r2SCAN+U predicts that Mo₃Ni₂K₂O₁₂ (space group P2₁/c) has an O 2p electron count per atom (filled states) of 4.9 and an oxygen 2p band centre (filled states only, valence band top at zero) of -2.44 eV.
DFT (r2SCAN) gives SrPdI₄O₁₂ (space group P1) a Pd 4d electron count per atom (filled states) of 8.5, a palladium 4d band centre (filled states only, valence band top at zero) of -1.24 eV, an I 5p electron count per atom (filled states) of 2.2, an iodine 5p band centre (filled states only, valence band top at zero) of -5.73 eV, an O 2p electron count per atom (filled states) of 4.9 and an oxygen 2p band centre (filled states only, valence band top at zero) of -3.11 eV.
DFT (r2SCAN) gives Ga3Sn5F19 (space group I4cm) a Sn 5p electron count per atom (filled states) of 0.7, a tin 5p band centre (filled states only, valence band top at zero) of -4.00 eV, a F 2p electron count per atom (filled states) of 5.6 and a fluorine 2p band centre (filled states only, valence band top at zero) of -4.15 eV.
DFT (r2SCAN) gives Ir₄La₂Ge₃As (space group P-4m2) a La 5d electron count per atom (filled states) of 2.2, a centre of gravity of the occupied La 5d states with respect to the Fermi energy of -2.99 eV, a La 4f electron count per atom (filled states) of 0.2, a centre of gravity of the occupied La 4f states with respect to the Fermi energy of -2.03 eV, an Ir 5d electron count per atom (filled states) of 8.0 and a centre of gravity of the occupied Ir 5d states with respect to the Fermi energy of -3.06 eV.
DFT (r2SCAN) predicts that Rb₃AsF₆ (space group R3) has a F 2p electron count per atom (filled states) of 5.7 and a fluorine 2p band centre (filled states only, valence band top at zero) of -3.06 eV.
DFT (r2SCAN) gives Y3AgIn2 (space group P4/mmm) an Y 4d electron count per atom (filled states) of 2.1, a centre of gravity of the occupied Y 4d states with respect to the Fermi energy of -1.95 eV, an Ag 4d electron count per atom (filled states) of 9.7, a centre of gravity of the occupied Ag 4d states with respect to the Fermi energy of -5.23 eV, an In 5s electron count per atom (filled states) of 1.2 and a centre of gravity of the occupied In 5s states with respect to the Fermi energy of -5.80 eV.
DFT (r2SCAN) gives FeZr₃ (space group Immm) a Zr 4d electron count per atom (filled states) of 3.1, a centre of gravity of the occupied Zr 4d states with respect to the Fermi energy of -1.77 eV, a Fe 3d electron count per atom (filled states) of 6.9 and a centre of gravity of the occupied Fe 3d states with respect to the Fermi energy of -1.88 eV.
r2SCAN+rVV10 predicts that C₁₃H₁₉N₅O₃ (space group P-1) has a C 2p electron count per atom (filled states) of 2.6, a carbon 2p band centre (filled states only, valence band top at zero) of -4.78 eV, a H 1s electron count per atom (filled states) of 0.7, a hydrogen 1s band centre (filled states only, valence band top at zero) of -4.93 eV, an O 2p electron count per atom (filled states) of 4.7 and an oxygen 2p band centre (filled states only, valence band top at zero) of -2.54 eV.
r2SCAN+U+rVV10 gives MnCdKCl₆ (space group C2/c) a Cl 3p electron count per atom (filled states) of 5.6 and a chlorine 3p band centre (filled states only, valence band top at zero) of -1.91 eV.
DFT (r2SCAN) gives UTl₂Te₂O₈ (space group P-1) a Tl 6s electron count per atom (filled states) of 1.8, a thallium 6s band centre (filled states only, valence band top at zero) of -2.83 eV, a Tl 6p electron count per atom (filled states) of 0.6, a thallium 6p band centre (filled states only, valence band top at zero) of -2.55 eV, a U 6d electron count per atom (filled states) of 1.7 and a uranium 6d band centre (filled states only, valence band top at zero) of -3.78 eV.
r2SCAN+rVV10 predicts that H2SI2 (space group P21/c) has a H 1s electron count per atom (filled states) of 0.6, a hydrogen 1s band centre (filled states only, valence band top at zero) of -6.00 eV, a S 3p electron count per atom (filled states) of 4.3, a sulfur 3p band centre (filled states only, valence band top at zero) of -4.19 eV, an I 5p electron count per atom (filled states) of 5.1 and an iodine 5p band centre (filled states only, valence band top at zero) of -1.61 eV.
r2SCAN+rVV10 gives K5Na3Cl8 (space group R-3m) a K 3p electron count per atom (filled states) of 6.0, a potassium 3p band centre (filled states only, valence band top at zero) of -10.83 eV, a Cl 3p electron count per atom (filled states) of 5.8 and a chlorine 3p band centre (filled states only, valence band top at zero) of -0.57 eV.